{"compound": "Si dangling bond (backed by three N) with the Si replaced by Al, near the interface of Si₃N₄ on the polar faces of Al₀.₂₅Ga₀.₇₅N", "system": "amorphous Si₃N₄ on Al₀.₂₅Ga₀.₇₅N(0001̄) (N face), interface no. 2, 1.0 Å from the interface into the Si₃N₄", "method": "r2SCAN meta-GGA", "remark": "one site in one model; shallow levels aren't counted", "q (E_VBM ≤ E_F ≤ E_CBM, Al₀.₂₅Ga₀.₇₅N) [e]": 0.00}